With HSE06, we obtain for Sc8FeRuCo2 [P422] (1 + 1 superlattice) a theoretical bandgap energy of 0.0 eV.
With LDA, we obtain for K2Al2SeS3 [Cm] a theoretical bandgap energy of 1.9 eV.
Calculations on CsRbAg2Cd2Se4 [P-4m2] (1 + 1 superlattice) with LDA yield a theoretical bandgap energy of 0.5 eV.
Calculations on SnTeSe [P3m1] (1 + 1 superlattice) with HSE06+D3(BJ) yield a theoretical bandgap energy of 0.0 eV.
With MS2, we obtain for tetragonal WV4 [I4/m] a theoretical bandgap energy of 0.0 eV.
Calculations on Eu2HFCl2 [P21/m] (2 + 2 superlattice) with HSEsol yield a theoretical bandgap energy of 2.4 eV.
Calculations on orthorhombic VWNi8 [Pmmm] ((1,1) superlattice) with r2SCAN-L yield a theoretical bandgap energy of 0.0 eV.
With HSE06, we obtain for hexagonal ZnCoPd6 [P-6m2] ((1,1) superlattice) a theoretical bandgap energy of 0.0 eV.
Calculations on orthorhombic AgAuCu2Co2Sn2 [Pmmm] ((1,1) superlattice) with LDA yield a theoretical bandgap energy of 0.0 eV.
Calculations on a freestanding sheet of ordered GeSe0.5Te0.5 (two monolayers in the same orientation, selenium above germanium) with HSE06 yield a theoretical bandgap energy of 0.0 eV.
Calculations on orthorhombic ordered Mo0.25W0.75 [Immm] with HSE06 yield a theoretical bandgap energy of 0.0 eV.
With r2SCANh, we obtain for triclinic ScGaNb2O8 [P-1] ((2,2) superlattice) a theoretical bandgap energy of 4.7 eV.
Calculations on rhombohedral Ba4Pt2CuAu [R3m] ((1,1) superlattice) with r²SCAN yield a theoretical bandgap energy of 0.0 eV.
Calculations on monoclinic Ge4SeSTe2 [Pm] ((2,2) superlattice) with HSE06 yield a theoretical bandgap energy of 0.3 eV.
With PBEsol0, we obtain for SnGeSTe [R3m] a theoretical bandgap energy of 1.2 eV.
With CAM-B3LYP, we obtain for chalcopyrite CdSiAs2 a theoretical bandgap energy of 3.7 eV. Measurements on CdSiAs2 (I-42d) find a band gap of 1.52 eV (chalcopyrite, 300 K, direct, undoped).